Calculated properties

With r²SCAN, we obtain for Y6RhP2Se3 (C2/m, No. 12) an ε″ (interband, 0.5 eV) of 50, an ε″ (interband, 0.75 eV) of 24, an ε″ (interband, 1 eV) of 11, an ε″ (interband, 1.25 eV) of 6.5, an ε″ (interband, 1.5 eV) of 3.7 and an ε″ (interband, 2 eV) of 5.8.
With r²SCAN, we obtain for La2IrAuC (P4/mmm, No. 123) an ε″ (interband, 0.5 eV) of 27, an ε″ (interband, 0.75 eV) of 23, an ε″ (interband, 1 eV) of 17, an ε″ (interband, 1.25 eV) of 21, an ε″ (interband, 1.5 eV) of 20 and an ε″ (interband, 2 eV) of 12.
Calculations on Sc2CuB6 (Pbam, No. 55) with r²SCAN yield an ε″ (interband, 3 eV) of 10 and an ε″ (interband, 5 eV) of 7.7.
With r²SCAN, we obtain for Pd3Bi2 (Ibam, No. 72) an ε″ (interband, 3 eV) of 13 and an ε″ (interband, 5 eV) of 6.0.
With r²SCAN, we obtain for ScMg2Zn (Cmcm) an ε″ (interband, 0.5 eV) of 75, an ε″ (interband, 0.75 eV) of 39, an ε″ (interband, 1 eV) of 28, an ε″ (interband, 1.25 eV) of 24, an ε″ (interband, 1.5 eV) of 23 and an ε″ (interband, 2 eV) of 18.
With r²SCAN, we obtain for VCo2Ir (P4/mmm, No. 123) an ε″ (interband, 3 eV) of 27 and an ε″ (interband, 5 eV) of 7.6.
Calculations on BaLaSe2 (R-3m) with r2SCAN+rVV10 yield an ε″ (interband, 0.5 eV) of 4.1, an ε″ (interband, 0.75 eV) of 1.8, an ε″ (interband, 1 eV) of 0.74, an ε″ (interband, 1.25 eV) of 0.67, an ε″ (interband, 1.5 eV) of 0.91 and an ε″ (interband, 2 eV) of 1.7.
With r²SCAN, we obtain for Y2Rh4Sn3 (Cmce) an ε″ (interband, 0.5 eV) of 66, an ε″ (interband, 0.75 eV) of 51, an ε″ (interband, 1 eV) of 37, an ε″ (interband, 1.25 eV) of 28, an ε″ (interband, 1.5 eV) of 22 and an ε″ (interband, 2 eV) of 18.
Calculations on Ba2Pt4AgZn3 (P-4m2) with r²SCAN yield an ε″ (interband, 0.5 eV) of 31, an ε″ (interband, 0.75 eV) of 38, an ε″ (interband, 1 eV) of 40, an ε″ (interband, 1.25 eV) of 33, an ε″ (interband, 1.5 eV) of 21 and an ε″ (interband, 2 eV) of 14.
Calculations on ScInGa2 (P4/mmm, No. 123) with r²SCAN yield an ε″ (interband, 3 eV) of 13 and an ε″ (interband, 5 eV) of 8.3.
With r²SCAN, we obtain for ZrTi5C3 (C2/m, No. 12) an ε″ (interband, 3 eV) of 12 and an ε″ (interband, 5 eV) of 9.3.
Calculations on YZr2Ga2 (P4/mbm) with r²SCAN yield an ε″ (interband, 3 eV) of 11 and an ε″ (interband, 5 eV) of 7.7.